DFT results

compound & system & theory & remark & result \\
\hline
cleavage of the Ge–H bond in the Ge(SiH$_3$)F$_2$–H cluster model of SiGe by HF$_2$⁻ in aqueous solution & with 3 extra explicit water molecules and 1 M etchant, via an associative route & ωB97M-V/C-PCM//B3LYP-D4 & this method missed its lab check; in ωB97M-V/SMD it lies below a neighboring minimum, so is no barrier from that side & Gibbs energy of the second transition state relative to the separated reactants (Ge-F forms and 2 H transfers, 25 °C) 57.4 kJ/mol \\
the aqueous cleavage of the B-N bond of B(OH)2-NHSiH3 (a cluster model of SiBN) by acid hydrolysis with H3O⁺ & 3 further explicit waters, etchant at 1 mol/L, associative path & PBE0-D3(BJ)/SMD//B3LYP-D4 & this method missed its lab check; in ωB97M-V/SMD it lies below a neighboring minimum, so is no barrier from that side & Gibbs energy of the second transition state relative to the separated reactants (H transfer, 25 °C) 20.4 kJ/mol \\
the aqueous cleavage of the Si-Si bond of Si(SiH3)2F-SiH3 (a cluster model of silicon) by HF & 3 further explicit waters, etchant at 1 mol/L, associative path & ωB97M-V/C-PCM//B3LYP-D4 & this method missed its lab check; the vibrations don't confirm a saddle & Gibbs energy of the second transition state relative to the separated reactants (Si-Si breaks and H transfer, 25 °C) 100.2 kJ/mol \\
the aqueous oxidation of the In-P bond of InCl2(H2O)-PH2 (a cluster model of InP) by Br2 & 3 further explicit waters, etchant at 1 mol/L, multistep oxidation & ωB97M-V/C-PCM//B3LYP-D4 & this method missed its lab check; the vibrations don't confirm a saddle; includes the metal's uptake of water; the metal may hold too few waters & Gibbs energy of the second transition state relative to the separated reactants (In-P breaks, 25 °C) -155.2 kJ/mol \\
aqueous cleavage of the Ge-S bond of Ge(OH)3-SGeH3 (a cluster model of sulfur-passivated germanium) by HCl & reactants plus 3 explicit H2O, preformed etchant complex conc. 1 M, associative mechanism & ωB97M-V/C-PCM//B3LYP-D4 & this method missed its lab check; in ωB97M-V/SMD it lies below a neighboring minimum, so is no barrier from that side & Gibbs energy of the second transition state relative to the separated reactants (Ge-S breaks, 25 °C) 61.7 kJ/mol \\
H$_3$PO$_4$-induced Si–O bond scission in Si(CH$_3$)(OH)$_2$–OH (low-k OSG cluster model) in water & with 3 extra explicit water molecules and 1 M etchant, via an associative route & PBE0-D3(BJ)/SMD//B3LYP-D4 & this method missed its lab check; in ωB97M-V/SMD it lies below a neighboring minimum, so is no barrier from that side & Gibbs energy of the second transition state relative to the separated reactants (Si-O breaks, 25 °C) 59.3 kJ/mol \\
acid hydrolysis of the Si–N bond in SiH$_2$(NH$_2$)-NHSiH$_3$ (a cluster model of H-rich nitride or polysilazane) by H$_3$O⁺ in aqueous solution & with 3 extra explicit water molecules and 1 M etchant, via an associative route & r2SCAN-D4/SMD//B3LYP-D4 & this method missed its lab check; in ωB97M-V/SMD it lies below a neighboring minimum, so is no barrier from that side & Gibbs energy of the second transition state relative to the separated reactants (H transfer, 25 °C) -18.6 kJ/mol \\
hydrolysis of the Ge–S bond in the GeS$_2$ cluster model GeH$_2$(OH)-SGeH$_3$ by H2O in aqueous solution & neat H₂O, associative path, 3 added explicit H₂O & LC-ωPBE-D3(BJ)/SMD//B3LYP-D4 & this method missed its lab check; no saddle was found, so a constrained structure stands in for it & Gibbs energy of the second transition state relative to the separated reactants (Ge-S breaks, 25 °C) 97.0 kJ/mol \\
aqueous cleavage of the Al-O bond of Al(OH)2(H2O)-OAl(OH)2(H2O) (a cluster model of Al2O3) by oxalic acid & 3 added explicit waters, c(etchant) = 1 mol/L, via initial addition of the new group to the metal & ωB97M-V/C-PCM//B3LYP-D4 & this method missed its lab check; no saddle was found, so a constrained structure stands in for it; includes the metal's uptake of water; the metal may hold too few waters; forms with a further bridge, which can be much lower, were left out & Gibbs energy of the second transition state relative to the separated reactants (Al-O forms, 25 °C) -10.8 kJ/mol \\
the aqueous cleavage of the Si-O bond of Si(NH2)3-OSiH3 (a cluster model of silicon oxynitride) by H3PO4 & 3 further explicit waters, etchant at 1 mol/L, associative path & ωB97M-V/C-PCM//B3LYP-D4 & this method missed its lab check; in ωB97M-V/SMD it lies below a neighboring minimum, so is no barrier from that side & Gibbs energy of the second transition state relative to the separated reactants (2 H transfers, 25 °C) 20.1 kJ/mol \\
Si–O bond cleavage in Si(OH)$_3$-OSi(OH)$_3$ (SiO$_2$ cluster model) by HF$_2$⁻ and NH$_4$⁺ in aqueous solution & reactants plus 3 explicit H2O, preformed etchant complex conc. 1 M, associative mechanism & ωB97M-V/SMD//B3LYP-D4 & this method missed its lab check; in ωB97M-V/SMD it lies below a neighboring minimum, so is no barrier from that side & Gibbs energy of the second transition state relative to the separated reactants (2 H transfers, 25 °C) 33.5 kJ/mol \\
NH$_3$-aided aqueous reaction of water with the SiO$_2$ model cluster Si(OSiH$_3$)$_2$F-OSiH$_3$ that breaks the Si–O bond & with 3 extra explicit water molecules and 1 M etchant, via an associative route & LC-ωPBE-D3(BJ)/SMD//B3LYP-D4 & this method missed its lab check; in ωB97M-V/SMD it lies below a neighboring minimum, so is no barrier from that side & Gibbs energy of the second transition state relative to the separated reactants (2 H transfers, 25 °C) 47.3 kJ/mol; Gibbs energy of the third transition state relative to the separated reactants (Si-O breaks and H transfer, 25 °C) 52.7 kJ/mol \\
aqueous Y-O scission with HF as the etching species (Y(OH)F(H$_2$O)-OY(OH)$_2$(H$_2$O) cluster for Y$_2$O$_3$) & 3 added explicit waters, c(etchant) = 1 mol/L, via initial addition of the new group to the metal & PBE0-D3(BJ)/SMD//B3LYP-D4 & this method missed its lab check; in ωB97M-V/SMD it lies below a neighboring minimum, so is no barrier from that side; includes the metal's uptake of water; the metal may hold too few waters; forms with a further bridge, which can be much lower, were left out & Gibbs energy of the second transition state relative to the separated reactants (2 H transfers, 25 °C) -77.4 kJ/mol \\
reaction of Si(OSiH$_3$)$_3$–OH (model compound for SiO$_2$) with HF and the H$_3$O⁺ ion that cleaves the Si–O linkage in water & reactants plus 3 explicit H2O, preformed etchant complex conc. 1 M, associative mechanism & ωB97M-V/SMD//B3LYP-D4 & this method missed its lab check; in ωB97M-V/SMD it lies below a neighboring minimum, so is no barrier from that side & Gibbs energy of the second transition state relative to the separated reactants (H transfer, 25 °C) 42.9 kJ/mol \\
aqueous cleavage of the Si-O bond of Si(OH)2-O in the ring Si(OH)2O(Si(OH)2O) (a cluster model of strained SiO2) by HF with H3O⁺ & reactants plus 3 explicit H2O, preformed etchant complex conc. 1 M, associative mechanism & LC-ωPBE-D3(BJ)/SMD//B3LYP-D4 & this method missed its lab check; a structure keeps a stray imaginary mode & Gibbs energy of the second transition state relative to the separated reactants (Si-O breaks and 3 H transfers, 25 °C) 8.9 kJ/mol \\
the aqueous cleavage of the Si-Si bond of Si(SiH3)2(OH)-SiH3 (a cluster model of silicon) by HF2⁻ & 4 further explicit waters, etchant at 1 mol/L, associative path & ωB97M-V/C-PCM//B3LYP-D4 & this method missed its lab check; no saddle was found, so a constrained structure stands in for it & Gibbs energy of the second transition state relative to the separated reactants (Si-Si breaks, 25 °C) 68.6 kJ/mol \\